PBEsol predicts that Si: the Si(001) surface with 1 Ge, 4 O and 1 H added, and 1 Si removed, structure 976f8a has a ΔE vs. initial structure of -4.42 eV.